Computed values

Formula; Space group; Theory; Remark; E_form [eV/atom]; measured
Sc2SbO2; I4/mmm, tetragonal; SevenNet-l3i5 (machine-learned potential); -; -2.5; -
SrRuTeO6; P312; PBEsol; -; -1.6; -
Ti6RuGa2; P-62m, hexagonal; PBEsol; -; -0.4; -
NbMo2Te6; C2/m, monoclinic; rVV10; -; -0.2; -
SnZn3Se4; I4/mmm; PET-OMat-S (machine-learned potential); -; -0.4; -
NdScOS2; P4/nmm, tetragonal; r²SCAN; -; -2.6; -
Pd2GeSi; P21, monoclinic; LDA; doubtful: it includes the strain energy of another functional's geometry; -0.4; -
Sr2MgCl6; C2/m, monoclinic; PBEsol+D3(BJ); doubtful: it includes the strain energy of another functional's geometry; -2.4; -
PbCdSe2; P4/mmm, tetragonal; MS-B86bl; -; -0.4; -
HgSbAs; P3m1, trigonal; HSE06+D3(BJ); doubtful: it includes the strain energy of another functional's geometry; 0.1; -
MgAl2HfO6; R3, rhombohedral; HSE06; -; -3.2; -
V4GaC2As; P-6m2; r²SCAN; -; -0.6; -
C14H14N4Se4; P-1, triclinic; rVV10; -; 0.1; -
Sc2TaFe; Imm2, orthorhombic; OFR2; -; 0.0; -
CsInI3; R-3, rhombohedral; r²SCAN; -; -1.2; -
TiTaSnS6; Cm, monoclinic; HSE06; doubtful: it includes the strain energy of another functional's geometry; -1.0; -
Ca3SiO; Imma, orthorhombic; HSE06; doubtful: it includes the strain energy of another functional's geometry; -1.5; -
Sc5MnPd4; P4/mmm, tetragonal; r2SCAN+rVV10; -; -0.7; -
GeS (germanium monosulfide); Imm2, orthorhombic; LDA; doubtful: it includes the strain energy of another functional's geometry; -0.3; GeS (Pnma): formation enthalpy -69 kJ/mol (298 K)
WAu8; I4/mmm, tetragonal; MACE-MPA-0 (machine-learned potential); doubtful: it relaxed to a cell whose proportions differ from the given one's by over 8%; 0.2; -
TiVO3; Pm-3m; r²SCAN; "not the ground state; doubtful"; -2.3; -
NaInO2 (sodium indate); R-3m, rhombohedral; MS-B86bl; -; -1.6; -
La2CrIr3P4; P-4m2, tetragonal; r²SCAN; -; -1.1; -
Au2Ag3; I4/mmm, tetragonal; r²SCAN; -; -0.1; -